{"formula": "cubic Ba3SnO(110)/trigonal Ti6O(10-11) stack", "xc": "r2SCAN+rVV10", "work of separation [J/m²]": 1.27, "shortest distance across [Å]": 2.71, "contact potential [eV]": -1.40}
{"formula": "F-43m InP(110) on F-43m HoAuSn(110)", "xc": "r2SCAN+rVV10", "work of separation [J/m²]": 1.54, "shortest distance across [Å]": 2.56, "interface dipole [eV]": 0.49}
{"formula": "tetragonal Ba4Sb2O(001)/tetragonal Zr3GeO8(001) stack", "xc": "r2SCAN+rVV10", "work of separation [J/m²]": 0.69, "shortest distance across [Å]": 2.72, "interface dipole [eV]": -0.67}
{"formula": "Fd-3m LiZn(100) on Fm-3m Ac(100)", "xc": "r2SCAN+rVV10", "work of separation [J/m²]": 1.36, "shortest distance across [Å]": 3.01, "contact potential [eV]": 0.69}
{"formula": "cubic LaPd3(111)/trigonal SrMg2As2(0001) stack", "xc": "r2SCAN+rVV10", "remark": "this method failed a lab check: work of separation", "work of separation [J/m²]": 1.38}
{"formula": "Al3Sc(111)/Sn-terminated Zr2SnC(0001) (211 MAX structure) interface", "xc": "r2SCAN+rVV10", "work of separation [J/m²]": 2.10, "work of adhesion (at most twice the metal's surface energy) [J/m²]": 2.10, "contact angle [degrees]": 67, "spacing [Å]": 2.50}
{"formula": "Pbcn BiVO4(010) on Pnna GeAsSe(001)", "xc": "r2SCAN+rVV10", "work of separation [J/m²]": 0.37, "shortest distance across [Å]": 3.03, "interface dipole [eV]": 0.43}
{"formula": "hexagonal BaAg5(0001)/hexagonal YCu5(0001) stack", "xc": "r2SCAN+rVV10", "work of separation [J/m²]": 2.57, "shortest distance across [Å]": 2.60, "contact potential [eV]": -0.41}